Simulation summary

We ran DD-r2SCAN on a H–Cl defect pair ($\mathrm{H_{i}}$–$\mathrm{Cl_{O}}$) in cuprite (Cu$_2$O) (energetically preferred configuration in each charge state) (remark: the supercell may bias an open shell's anisotropy; not checked against measurements) and found that its lowest principal value of the elastic dipole (positive if it expands the crystal) (charge +1, Fermi level at the valence band top) is 4.0 eV, its middle principal value of the elastic dipole (positive if it expands the crystal) (charge +1, Fermi level at the valence band top) is 5.2 eV and its highest principal value of the elastic dipole (positive if it expands the crystal) (charge +1, Fermi level at the valence band top) is 9.6 eV. We ran PBEsol on monoclinic (P21/c) ZrO$_2$ with Sc on 3.12% of cation sites and F on 1.56% of anion sites (fully relaxed, single Zr$_{31}$ScO$_{63}$F SQS) (remark: not checked against measurements) and found that its calculated band gap (counting any defect levels) is 3.62 eV. When a C atom (in C4H12HfN2; bonded to 3 H and N; C-N 1.47 Å; one of 3 alike) of the adsorbed product of the step Hf(NMe2)3* → Hf(NMe2)2* + NMe2* (earlier: Hf(NMe2)4 dissociates at its bond to NMe2) on clean wurtzite ZnO(10$\bar{1}$0) (adsorbed at an areal density of 0.75/nm²) is calculated with r2SCAN ΔSCF on r2SCAN+rVV10 geometries (remark: its lab check passed, but had no case like this; the product may have lower forms), the core-level C 1s binding energy (from the vacuum level of the adsorbate-free surface, calibrated to one measured line) is 290.66 eV. When a-Ta$_2$N (quenched from the melt) is calculated with r2SCAN on PBEsol geometries (remark: a learned potential made the glass), the density of states at the Fermi level is 0.42 states/(eV atom) and the energy above the P-3m1 crystal is 0.267 eV/atom.